Hg3Zn2Te5 (Imm2, No. 44), (100) face, 8.9 Å thin film / HSE06 / calculated band gap: 1.68 eV